First-principles data

| Compound | Space group | Theory | Remark | Mean electron mass [electron masses] |
|---|---|---|---|---|
| monoclinic Br₅ClMgPb₂ | Cm | SCAN+rVV10 | - | 0.55 |
| rhombohedral LuMgOP | R3̄m | DFT-r2SCAN | - | 0.37 |
| monoclinic Ca₆S₃SeTe₂ | C2 | DFT-PBEsol | doubtful | 0.39 |
| orthorhombic Al₃As₂P | Imm2 | DFT-PBEsol | doubtful | 0.31 |
| rhombohedral AgCl₆InLi₂ | R3 | DFT-r2SCAN | - | 0.53 |
| tetragonal Ba₃O₄Pt | I4/mmm | DFT-PBEsol | doubtful | 0.49 |
| trigonal Br₆CaCs₂Mn | P3̄m1 | DFT-r2SCAN | - | 1.75 |
| tetragonal ordered Mg₀.₈Zn₀.₂O | I4/mmm | DFT-PBEsol | - | 0.34 |
| monoclinic Mg₂SSeTe₂Zn₂ | Pm | DFT-PBEsol | - | 0.14 |
| Li2CdTiO4 | I-4 | r2SCAN+D3(BJ) | - | 0.65 |
| tetragonal In₃NaP₂S₂ | P4̄m2 | DFT-PBEsol | - | 0.12 |
| ScBiSbInO6 | R3 | DFT-PBEsol | - | 0.75 |
| BeHgGeS4 | I-4 | HISS | - | 0.23 |
| Sc5GaN6 | Pmmm | DFT-r2SCAN | doubtful | 0.28 |
| orthorhombic Br₂LiTl | Cmcm | DFT-HSE06 | - | 0.51 |
| trigonal Al₄As₃Ga₂P₃ | P3m1 | DFT-PBEsol | - | 0.29 |
| CsRbGa2O4 | I-4 | DFT (LDA) | - | 0.34 |
| monoclinic Ba₃S₂Se₄Sr₃ | C2 | DFT-HSE06 | doubtful | 0.41 |
| monoclinic ORa₂Rb₂S₂ | Cm | DFT-PBEsol | - | 0.36 |
| Ag2Zn2In2Te3Se3 | P1 | HLE17 | - | 0.11 |
| trigonal BeSeTeZn | P3m1 | GLLB-SC | - | 0.17 |
| LiCdSeI | R3m | DFT (LDA) | - | 0.13 |
| rhombohedral BeMg₃S₄ | R3̄m | DFT-r2SCAN | - | 0.39 |
| cubic GaIrSrTi | F4̄3m | DFT-PBEsol | doubtful: two programs disagree under PBEsol | 0.92 |